{"formula": "Ge1 Se1 Sn1 Te1", "sg": "R3m", "case": "(11-20) surface, film thickness 4.2 Å", "xc": "HSE06@PBE", "calculated smallest direct gap [eV]": 1.353}
{"formula": "Hf1 S1 Sn1 Te3", "sg": "Pm", "case": "neutral S on the Sn site (S_Sn), 24-atom simulation cell, with respect to the elemental phases", "xc": "r²SCAN+rVV10", "remark": "doubtful: it includes the strain energy of another functional's geometry", "energy of formation [eV]": 1.36}
{"formula": "C2 Nb1 Zr1", "sg": "R-3m", "xc": "DFT (PBE)", "unit-cell edge length a [angstrom]": 3.240, "c [angstrom]": 15.94}
{"formula": "Pb2TeS", "sg": "R-3m", "case": "(11-20) surface, 4.4 Å film", "xc": "DFT-LDA", "valence band maximum below the vacuum level [eV]": 5.00}
{"formula": "As1 K1 Sn1", "case": "(10-10)-oriented slab, film thickness ~7 Å", "xc": "DFT (PBEsol)", "electron affinity (EA) [eV]": 2.78}
{"formula": "As2SSe2", "sg": "Cm", "case": "sheet, 1 layer", "xc": "PBE+D3(BJ)", "heat of formation [eV atom⁻¹]": -0.05}
{"formula": "ScGaP2O8", "sg": "P-4", "xc": "DFT (PBE)", "remark": "doubtful: it includes the strain energy of another functional's geometry", "mixing energy relative to ScPO4 and GaPO4 in the I-4 structure [meV/atom]": 13.10}
{"formula": "Ge2 Si2 Ti1 V1", "sg": "F222", "case": "(110) surface, film thickness 8.4 Å", "xc": "DFT (PBEsol)", "remark": "doubtful: it includes the strain energy of another functional's geometry", "surface formation energy [J m-2]": 2.20}
{"formula": "B4 N3 P1", "sg": "P3m1", "case": "(11-20) surface, film thickness 4.0 Å", "xc": "DFT-LDA", "remark": "doubtful: it includes the strain energy of another functional's geometry", "surface formation energy [J m-2]": 1.43}
{"formula": "Mo3 Re1 S8", "sg": "Pmm2", "xc": "GFN1-xTB (tight binding)", "remark": "doubtful: it relaxed to a cell whose proportions differ from the given one's by over 8%", "bulk modulus B0 [GPa]": 52}
{"formula": "Ni1 Si2 Ti1", "sg": "Pmmn", "case": "(100) surface, film thickness 3.8 Å", "xc": "DFT (PBEsol)", "N(E) within ~0.2 eV of EF [states/eV per atom]": 0.753}
{"formula": "ordered InP0.6As0.4", "sg": "R3m", "case": "(11-20) surface, film thickness 6.4 Å", "xc": "DFT (PBE)", "electron affinity (EA) [eV]": 4.43}
{"formula": "ordered In0.75Ga0.25Te", "sg": "I-42m", "xc": "PET-MAD-S 1.6 (machine-learned potential)", "heat of formation [eV atom⁻¹]": -0.38}
{"formula": "SiGe3", "sg": "P-4m2", "xc": "r2SCAN meta-GGA", "bulk modulus B0 [GPa]": 78}
{"formula": "α-molybdenum(III) chloride", "sg": "C2/m", "xc": "HSE06@PBE", "net magnetization [μB/atom]": 0.25}
{"formula": "ordered W0.5Mo0.5Se2", "sg": "P-6m2", "case": "neutral Mo on the Se site (Mo_Se) (next to 3 Mo), supercell size: 24 atoms", "xc": "rev-vdW-DF2", "net spin magnetization integrated over the cell [Bohr magnetons]": 2.003, "max. atomic spin moment ms [Bohr magnetons]": 1.513}